First-principles data

Compound, Symmetry, Method, Result
ordered Ge₀.₂₅Si₀.₇₅, "P4̄m2, tetragonal", HSE06 with spin-orbit coupling, offset of the lowest direct bandgap above the fundamental bandgap (HSE06 hybrid functional with spin–orbit interaction) 0.28 eV; HSE06 energy gap without minus with spin-orbit interaction 0.04 eV
BiZn6IO8F8, P2/m, r²SCAN+rVV10, formation energy -1.78 eV atom⁻¹